We ran PBEsol+DMFT on Ni4Mg3In5 (P-43m) and found that its largest paramagnetic-state d-shell local moment at long times is 0.037 μ_B, its largest unscreened (instantaneous) d-shell local moment is 0.913 μ_B and its quasiparticle mass renormalization is 1.134.

When CsAgZnTe2 (I-4m2) is calculated with mBEEF, the computed E_gap is 0.98 eV.